Computed values

Pb2CdSnS4 in P4mm, +1% biaxial strain parallel to (001) by PET-OMat-S (machine-learned potential) → energy relative to the unstrained cell 1.908 meV/atom, mean in-plane stress, positive in tension 1.185 GPa
titanium dioxide-B, +1% [100] uniaxial strain, lateral dimensions fixed by r2SCAN meta-GGA → energy relative to the unstrained cell 0.928 meV/atom, uniaxial stress, positive in tension 2.992 GPa